Computed values

r2SCAN run on tetragonal Al4FeMn (No. 123) (remark: doubtful) finished: E_form = -0.23 eV per atom
PET-OMat-S (machine-learned potential) run on trigonal WCrZn2N4 (No. 156), 1 + 1 superlattice finished: E_form = -0.24 eV per atom
AM05 run on cubic Cr2V (No. 227) finished: reflectivity R(λ = 589 nm) = 67.37 %, real refractive index (589 nm) = 4.494, extinction coefficient at 589 nm = 4.991, real refractive index (193 nm) = 1.135, extinction coefficient at 193 nm = 2.455
rev-vdW-DF2 run on tetragonal PbSnO2 (No. 99), 1 + 1 superlattice finished: calculated bandgap energy = 0.74 eV